Computed values

## AsClMg<sub>2</sub> [R3m, #160]
vdW-DF results
elastic constant C44: 10.06 GPa
Poisson's ratio (Hill average): 0.337

## AgAl<sub>2</sub>Cu [P-6m2, #187]
EAM (force field) results
remark: doubtful: it relaxed to a cell whose proportions differ from the given one's by over 8%
elastic constant C44: 21.40 GPa
Poisson's ratio (Hill average): 0.371
longitudinal speed of sound in a polycrystal: 4.869 km/s
transverse speed of sound in a polycrystal: 2.206 km/s
elastic Debye temperature: 296.3 K